Task: estimate the r2SCAN+U result for Li<sub>4</sub>WO<sub>5</sub> (space group #12).
Answer: formation enthalpy -2.36 eV per atom

Q: What does r2SCAN+rVV10 give for YCuO<sub>3</sub> (space group #194)?
A: The formation enthalpy is -2.28 eV per atom.

Q: What does r2SCAN give for PtGeSb (space group #14)?
A: The formation enthalpy is -0.46 eV per atom.

Task: estimate the r2SCAN+rVV10 result for In2Te2Se (space group R3m).
Answer: formation enthalpy -0.48 eV per atom

Q: What does r2SCAN give for pyrite-type gold diantimonide?
A: The formation enthalpy is -0.06 eV per atom.
Experiment gives it a formation enthalpy of -19.5 kJ/mol (298 K).

Q: What does r2SCAN+rVV10 give for Cs<sub>2</sub>TlAsBr<sub>6</sub> (space group #148)?
A: The formation enthalpy is -1.23 eV per atom.

Task: estimate the r2SCAN+D4 result for GeAsSe (space group #12).
Answer: formation enthalpy -0.15 eV per atom

Q: What does r2SCAN+rVV10 give for Li<sub>2</sub>Ba<sub>4</sub>Cd<sub>3</sub>P<sub>6</sub> (space group #63)?
A: The formation enthalpy is -0.98 eV per atom.

Task: estimate the r2SCAN+rVV10 result for SrGaHfN3 (space group Cmcm).
Answer: formation enthalpy -1.17 eV per atom

Q: What does r2SCAN+rVV10 give for rhombohedral g-tricarbon tetranitride?
A: The formation enthalpy is 0.30 eV per atom.

Q: What does r2SCAN give for Rb6(TeO3)TeF2 (space group Cm)?
A: The formation enthalpy is -1.91 eV per atom.

Task: estimate the r2SCAN result for CsLaHg2Cd2 (space group P-3m1).
Answer: formation enthalpy -0.35 eV per atom

Q: What does r2SCAN+rVV10 give for HfO(C4O4) (space group P4/m)?
A: The formation enthalpy is -1.40 eV per atom.

Task: estimate the r2SCAN+rVV10 result for ZrTiTe<sub>4</sub> (space group #164).
Answer: formation enthalpy -0.93 eV per atom

Task: estimate the r2SCAN result for CaAcBC<sub>2</sub> (space group #11).
Answer: formation enthalpy -0.29 eV per atom

Task: estimate the r2SCAN result for NaLi<sub>2</sub>PdAu<sub>2</sub> (space group #123).
Answer: formation enthalpy -0.40 eV per atom

Q: What does r2SCAN+D4 give for BC<sub>6</sub>N (space group #17)?
A: The formation enthalpy is -0.03 eV per atom.

Q: What does r2SCAN give for ScOsP (space group #62)?
A: The formation enthalpy is -1.06 eV per atom.

Task: estimate the r2SCAN result for Ba<sub>3</sub>Ga<sub>3</sub>SbSi<sub>2</sub>O<sub>14</sub> (space group #150).
Answer: formation enthalpy -2.69 eV per atom

Task: estimate the r2SCAN result for rubidium hexafluorohafnate(IV) (Rb<sub>2</sub>HfF<sub>6</sub>) (space group #164).
Answer: formation enthalpy -3.70 eV per atom

Task: estimate the r2SCAN result for ScCo<sub>3</sub>B<sub>2</sub> (space group #191).
Answer: formation enthalpy -0.46 eV per atom

Q: What does r2SCAN give for Nb<sub>6</sub>AlTe (space group #210)?
A: The formation enthalpy is -0.26 eV per atom.

Q: What does r2SCAN+rVV10 give for potassium tetrathiovanadate(V) (K<sub>3</sub>VS<sub>4</sub>) (space group #62)?
A: The formation enthalpy is -1.39 eV per atom.

Task: estimate the r2SCAN+rVV10 result for Na<sub>2</sub>MgSnTe<sub>4</sub> (space group #121).
Answer: formation enthalpy -0.70 eV per atom